Computed values

ordered Hf0.5Zr0.5O2(100) surface (space group Pmmn), 3.6 Å thick film by DFT-PBEsol => ⟨d_NN⟩ 1.979 Å, vertical distance between the film's topmost and bottommost nuclei 1.896 Å, shortest interatomic distance 1.973 Å
lanthanum gallate, (100)-oriented slab, thickness ≈ 8 Å, Se substituted for the outermost O by DFT-PBEsol => ⟨d_NN⟩ 2.094 Å, thickness excluding van der Waals radii 9.211 Å, nearest-neighbour separation between a substitutional atom and the host film 2.361 Å
ZnNiMn2(110) surface (space group P4/mmm), 6.1 Å thick film by DFT-PBEsol => ⟨d_NN⟩ 2.463 Å, vertical distance between the film's topmost and bottommost nuclei 4.224 Å, shortest interatomic distance 2.367 Å
NiPtGe2(100) surface (space group Pmn2_1), 5.4 Å thick film by DFT-PBEsol => ⟨d_NN⟩ 2.373 Å, vertical distance between the film's topmost and bottommost nuclei 3.579 Å, shortest interatomic distance 2.300 Å
GeSc2SeTe3(010) surface (space group Imm2), 8.6 Å thick film by DFT (LDA) => ⟨d_NN⟩ 2.670 Å, vertical distance between the film's topmost and bottommost nuclei 6.123 Å, shortest interatomic distance 2.535 Å
zirconia(101) surface (space group P4_2/nmc), 14.7 Å thick film by DFT-r2SCAN => ⟨d_NN⟩ 2.067 Å, vertical distance between the film's topmost and bottommost nuclei 13.48 Å, shortest interatomic distance 2.037 Å
ordered PtSe0.75S1.25, nanosheet by DFT-PBEsol => ⟨d_NN⟩ 2.402 Å, thickness excluding van der Waals radii 2.782 Å, a-axis lattice constant 7.178 Å, unit cell dimension b 12.44 Å, average distance between S and its 3 nearest neighbours 2.380 Å, average distance between Se and its 3 nearest neighbours 2.492 Å
Sn2CuAu, (10-10)-oriented slab, thickness ≈ 7 Å, Ga substituted for the outermost Sn by DFT-PBEsol => ⟨d_NN⟩ 2.564 Å, thickness excluding van der Waals radii 4.727 Å, nearest-neighbour separation between a substitutional atom and the host film 2.512 Å
double perovskite Cs2AgInF6 (space group Fm-3m), (110) surface, 6.4 Å film by DFT-PBEsol => ⟨d_NN⟩ 2.271 Å, vertical distance between the film's topmost and bottommost nuclei 5.587 Å, shortest interatomic distance 2.013 Å
NiPtGeSi(010) surface (space group P2_1/m), 3.6 Å thick film by DFT-PBE => ⟨d_NN⟩ 2.294 Å, vertical distance between the film's topmost and bottommost nuclei 3.150 Å, shortest interatomic distance 2.206 Å
PbLiOI(010) surface (space group C2/m), 4.1 Å thick film by DFT-PBE => ⟨d_NN⟩ 2.113 Å, vertical distance between the film's topmost and bottommost nuclei 2.027 Å, shortest interatomic distance 1.769 Å
lead bromide (space group P-3m1), nanosheet, thickness of 2 layers by rev-vdW-DF2 => ⟨d_NN⟩ 3.057 Å, thickness excluding van der Waals radii 9.761 Å, average interlayer spacing 6.362 Å
In2PSb (space group R3m), (11-20) surface, 8.8 Å film by DFT-PBEsol => ⟨d_NN⟩ 2.600 Å, vertical distance between the film's topmost and bottommost nuclei 7.679 Å, shortest interatomic distance 2.523 Å
Al3PAsSb(010) surface (space group Cm), 4.1 Å thick film by DFT-PBEsol => ⟨d_NN⟩ 2.380 Å, vertical distance between the film's topmost and bottommost nuclei 3.079 Å, shortest interatomic distance 2.297 Å
CrVP2Se8 (space group C2), nanosheet, 1 layer thick by r2SCAN+rVV10 => ⟨d_NN⟩ 2.262 Å, thickness excluding van der Waals radii 3.975 Å, a-axis lattice constant 7.670 Å, unit cell dimension b 11.48 Å
ordered AlP0.5As0.5(11-20) surface (space group R3m), 9.9 Å thick film by DFT-PBEsol => ⟨d_NN⟩ 2.372 Å, vertical distance between the film's topmost and bottommost nuclei 8.494 Å, shortest interatomic distance 2.323 Å